compound & space group & case & method & remark & smallest-magnitude principal value of the ¹⁷O hyperfine tensor [MHz] & ¹⁷O A-tensor eigenvalue of intermediate magnitude [MHz] & oxygen-17 hyperfine interaction tensor eigenvalue farthest from zero [MHz] & core contribution to the ¹⁷O Fermi contact term [MHz] \\
\hline
monoclinic HfO2 & P21/c & indium–lanthanum complex (In_Hf–La_Hf), charge -1, spin 1/2, about C1 symmetry, nucleus: O with 1 O at 2.12 Å and 3 Hf at 2.16 to 2.18 Å, with the most spin & HSE06 & this charge is never the stable one & 6.96 & 7.68 & -233 & 68.7 \\
corundum (Al2O3) & - & gallium–lanthanum complex (Ga_Al–La_Al), charge +1, spin 1/2, about C1 symmetry, nucleus: O with 4 Al at 1.86 to 1.99 Å, 2.52 Å from the atom with the most spin & HSE06 & - & 1.44 & 1.48 & -21.1 & 6.04 \\
monoclinic ZrO2 & - & germanium–nitrogen complex (Ge_Zr–N_O), charge 0, spin 1/2, on the O site with 3 Zr at a mean 2.09 Å, about C1 symmetry, nucleus: O with 1 Ge at 1.86 Å and 2 Zr at 2.07 to 2.18 Å, 2.73 Å from the atom with the most spin & HSE06 & this charge is never the stable one & -2.52 & -2.89 & -11.9 & 2.07 \\